DFT results

- Pt-Al compound PtAl (P213), freestanding [110]-oriented nanowire, 0.8 nm in diameter,, longitudinal transport at 300 K, one 24-atom Al12Pt12 unit per period: RPBE on rescaled r²SCAN geometries (remark: not checked against measurements) ballistic conductance 2.67 G₀, specific ballistic conductance Gb/A 0.400 ×10¹⁵ S/m², ballistic conductance per area normalized to the bulk value 1.77, bulk-normalized conductivity (CRTA, same τ as bulk) 0.889
- Pca2₁ ZrO2 with Sc on 12.5% and Ta on 12.5% of the cation sites, fully relaxed, one Zr24Sc4Ta4O64 SQS, uniform switching through the tetragonal P4_2/nmc structure: DFT (PBEsol) (remark: the same calculation in r2SCAN+rVV10 missed its lab check; real films switch at far lower fields) intrinsic coercive field from max. dE/dP along the path, forward switching 10.5 MV/cm, homogeneous-switching coercive field from the path's steepest slope, backward 13.7 MV/cm